Simulation summary

| formula | space group | case | theory | average outward displacement of the defect's nearest neighbors [Å] | displacement d$_{max}$ of the most displaced host atom [Å] |
|---|---|---|---|---|---|
| In4Te5S | Cm | neutral Te vacancy (site 2 of 3), 30-atom cell | DFT-r2SCAN | 0.062 | 1.582 |
| Ta$_{2}$NbN$_{3}$ | P$\bar{6}$ | neutral niobium antisite on the tantalum site (Nb$_{Ta}$) (3-fold site), 36-atom host supercell | DFT-PBE | 0.006 | 0.006 |
| YPtBi | R3m | neutral Pt-on-Y antisite, under -1.5% of biaxial strain in the (111) plane, 24-atom cell | DFT-PBEsol | -0.070 | 0.133 |
| Rb2SnF6 | P-3 | neutral Rb vacancy, 27-atom cell | DFT-PBE | 0.070 | 0.236 |
| MgH$_{2}$MoO$_{5}$ | P$\bar{1}$ | neutral molybdenum monovacancy (V$_{Mo}$), 36-atom host supercell | DFT-PBE | -0.693 | 1.683 |
| InGaZnO4 | R3m | neutral O vacancy (next to 1 Ga and 3 In), 28-atom cell | DFT-PBE | 0.009 | 0.164 |
| GaAlAs2 | P3m1 | neutral As vacancy (site 2 of 6), 36-atom cell | DFT-r2SCAN | -0.281 | 0.404 |
| PtAg3 | Pm-3m | neutral Pt-on-Ag antisite, 32-atom cell | DFT-PBEsol | -0.015 | 0.039 |
| CsCl-type RuAl | - | neutral aluminum antisite on the ruthenium site (Al$_{Ru}$), 32-atom host supercell | DFT-r2SCAN | 0.109 | 0.109 |
| HfTeS2 | P21/m | neutral Hf vacancy, 32-atom cell | r2SCAN+D3(BJ) | 0.080 | 0.467 |
| VCoSi | I$\bar{4}$m2 | neutral vanadium monovacancy (v$_{V}$), (001) biaxial strain ε = -1% (indexed on the ordered crystal's axes), 24 atoms per cell | DFT-PBEsol | -0.026 | 0.050 |
| CsKBrI | Pmm2 | neutral Br vacancy, under +1% of biaxial strain in the (100) plane (on the ordered crystal's own axes), 32-atom cell | DFT-PBEsol | 0.115 | 0.613 |